First-principles data

| crystal | space group | case | method | remark | surface energy [J/m2] |
|---|---|---|---|---|---|
| MgPd₃P | P2₁/m | (010)-oriented surface, thickness t = 5.9 Å | r²SCAN+rVV10 | - | 1.3 |
| Sr₅Si₄ | C2/m | (010)-oriented surface, thickness t = 9.6 Å | DFT-r2SCAN | - | 0.9 |
| Ir2CuO6 | P42/mnm | (100) surface, 6.7 Å film | SevenNet-l3i5 (machine-learned potential) | - | 1.2 |
| TaNbNi | Fmmm | (110)-oriented surface, thickness t = 4.2 Å | HSE12s | doubtful: it includes the strain energy of another functional's geometry | 2.6 |
| RbMgAgTe2 | I-4m2 | (100) surface, 9.0 Å film | SevenNet-0 (machine-learned potential) | doubtful: the cells may differ in a second way, such as a distortion that only some of them made, so their differences needn't come from the stated change | 0.2 |
| RhAsS | P2₁3 | (110)-oriented surface, thickness t = 8.1 Å | DFT (LDA) | doubtful: it includes the strain energy of another functional's geometry | 1.9 |
| MgAg₃Ga₃ | R3̄m | (101̄1)-oriented surface, thickness t = 12.6 Å | DFT-HSE06 | doubtful: it includes the strain energy of another functional's geometry | 0.5 |
| Mg4CuZn | I422 | (100) surface, 13.1 Å film | DFT-HSE06 | doubtful: it includes the strain energy of another functional's geometry | 1.0 |
| Ru₂CoNi | P6̄m2 | (112̄0)-oriented surface, thickness t = 5.2 Å | PET-OMat-S (machine-learned potential) | - | 2.7 |
| HfTi₇N₄ | Imm2 | (010)-oriented surface, thickness t = 6.9 Å | r²SCAN+SOC | doubtful: it includes the strain energy of another functional's geometry | 2.5 |
| Mg₃Gd | Fm3̄m | (110)-oriented surface, thickness t = 5.1 Å | LDA (VWN) | not the ground state; doubtful: it includes the strain energy of another functional's geometry | 0.9 |
| FeCo5 | P4/mmm | (101) surface, 14.3 Å film | DFT-r2SCAN | - | 2.7 |
| Ba₂La₄As₃N₂ | I4/mmm | (101)-oriented surface, thickness t = 9.5 Å | PET-MAD-S 1.6 (machine-learned potential) | - | 0.7 |
| Mg₆AuGa | I4/mmm | (100)-oriented surface, thickness t = 12.3 Å | AM05 | doubtful: it includes the strain energy of another functional's geometry | 0.8 |
| Co₅Ni₂ | C2/m | (001)-oriented surface, thickness t = 10.8 Å | vdW-DF2 | doubtful: it includes the strain energy of another functional's geometry | 1.9 |
| Sr₄Mg₃Ag | P4/mmm | (110)-oriented surface, thickness t = 8.6 Å | HISS | doubtful: it includes the strain energy of another functional's geometry | 0.5 |
| SrHN | I4mm | (110)-oriented surface, thickness t = 13.2 Å | DFT-r2SCAN | - | 0.3 |
| WPt₅Zn₄ | P4/mmm | (101)-oriented surface, thickness t = 8.3 Å | DFT-HSE06 | doubtful: it includes the strain energy of another functional's geometry | 2.0 |
| RuCuAl₄ | P4/nbm | (101)-oriented surface, thickness t = 11.7 Å | PET-OMAD-S (machine-learned potential) | - | 1.5 |
| CuInSn | P4₂/mmc | (101)-oriented surface, thickness t = 3.6 Å | vdW-DF-cx | doubtful: it includes the strain energy of another functional's geometry | 0.8 |
| GaAlBAs₃ | Imm2 | (100)-oriented surface, thickness t = 11.3 Å | DFT-PBEsol | - | 0.7 |
| ZrZn₃ | P6₃/mmc | (0001)-oriented surface, thickness t = 6.5 Å | WC | doubtful: it includes the strain energy of another functional's geometry | 1.6 |
| Ni₂PtF₈ | C2/m | (110)-oriented surface, thickness t = 10.8 Å | DFT-r2SCAN | not the ground state | 1.1 |
| MgSc2Se | R-3m | (11-20) surface, 5.4 Å film | DFT-PBEsol | - | 1.1 |